Calculations on a HfTa3N6(10-2) slab [P2_1/m, No. 11] with r²SCAN yield a specific surface energy of 1.47 J/m^2.
Calculations on Ru5Si3(010) (Pbam) deposited on InS(100) (Pnnm) with r²SCAN+rVV10 (remark: this method failed a lab check: work of separation) yield an ideal work of separation of 1.63 J/m^2.